Simulation summary

compound; symmetry; theory; result
ullmannite-type IrSbSe; #198; r2SCAN; "calculated logarithmic volume derivative of the minimum direct bandgap -1.17 eV; bulk modulus (K) 142 GPa"
tetragonal RbCdInBi2; #119; HSE06; calculated energy gap including spin-orbit interaction 0.00 eV
monoclinic C5H8O5; #5; r2SCAN+rVV10; energy offset between the first and second valence bands 0.28 eV
orthorhombic MgZn2Ga7; #65; r2SCAN; "per-atom electron population of the occupied Zn(3d) states 9.9; normalized first moment of the occupied Zn 3d projected density of states about E_F -7.69 eV; per-atom electron population of the occupied Ga(4s) states 1.3; normalized first moment of the occupied Ga 4s projected density of states about E_F -5.97 eV; per-atom electron population of the occupied Ga(4p) states 2.2; normalized first moment of the occupied Ga 4p projected density of states about E_F -3.69 eV"
V8Mo3; C2/m; r2SCAN; "perceptual lightness L* 81; a* -1; yellowness (b*) 3; CIELAB chroma C* 3"
monoclinic Rb3Ba2NpO6; #12; r2SCAN; magnetic moment at the Np site 1.85 Bohr magnetons
C12H8N2O6S; Pmn21; HSE06; "calculated minimum direct band gap 3.94 eV; calculated energy gap including spin-orbit interaction 3.93 eV"
tetragonal Ba2PtAu3Ge4; #115; r2SCAN; "V_zz at the Ba nucleus 0.93 ×10²¹ V/m²; η_Q(Ba) 0.84; Ba NQCC (absolute value) 5.29 MHz; highest nuclear quadrupole resonance frequency of barium 2.94 MHz"
monoclinic RbPu2F8; #12; r2SCAN+U; electronic density of states at the Fermi level N(E_F) 0.75 per eV per atom
orthorhombic YPt2Al5; #71; r2SCAN; "ε′(633 nm) -0.48; ε_2 at 633 nm 25"
Ca2Mg5Ag4; Fmmm; r2SCAN; (ρλ)_max (worst transport axis) 17.5 ×10⁻¹⁶ Ω m²
MnIr7; Fm-3m; r2SCAN; largest sphere-integrated spin magnetic moment 3.65 Bohr magnetons
Ti4NbZn; C2/m; r2SCAN; "plasma frequency ω_p 2.63 eV; rms band velocity at the Fermi level 2.13 ×10⁵ m/s; electrical resistivity times electron MFP 16.7 ×10⁻¹⁶ Ω m²; minimum plasma frequency 2.30 eV; maximum plasma frequency 3.10 eV; ρλ along the most favorable axis 12.8 ×10⁻¹⁶ Ω m²"
ErZnAl; P63/mmc; r2SCAN; heat of formation -0.50 eV/atom
hexagonal SrCo2In9; #191; r2SCAN; "reflection dip wavelength λ_dip 570 nm; dip reflectance 60 %"
hexagonal Zr3Ir2PtAl3; #189; r2SCAN; electronic density of states at the Fermi level N(E_F) 0.41 per eV per atom
TbMn6Sn6; P6/mmm; r2SCAN; "per-atom electron population of the occupied Tb(5d) states 2.5; normalized first moment of the occupied Tb 5d projected density of states about E_F -2.51 eV; per-atom electron population of the occupied Mn(3d) states 5.7; normalized first moment of the occupied Mn 3d projected density of states about E_F -3.00 eV; per-atom electron population of the occupied Sn(5s) states 1.5; normalized first moment of the occupied Sn 5s projected density of states about E_F -7.73 eV"
cubic Ta4Ni2C; #227; r2SCAN; "perceptual lightness L* 77; a* 1; yellowness (b*) 1; CIELAB chroma C* 1"
monoclinic Rb2SnI5; #8; r2SCAN+rVV10; electronic density of states at the Fermi level N(E_F) 0.21 per eV per atom
orthorhombic TiW4B6; #65; r2SCAN; "interband contribution to ε_2 at 3 eV 14; interband contribution to ε_2 at 5 eV 12"
Li(O2)4; R-3m; r2SCAN; "μ_0M_s 0.32 T; spin polarization at the Fermi level -100 %"
rhombohedral CaAu4Zn2Al; #166; r2SCAN; "perceptual lightness L* 85; a* 4; yellowness (b*) -2; CIELAB chroma C* 5"
pyrite-type ZnS2; -; r2SCAN; electron effective mass m* 0.58 m0
cubic MnCoRhAl; #216; r2SCAN; "elastic tensor component C11 246 GPa; elastic tensor component C12 128 GPa; elastic tensor component C44 132 GPa"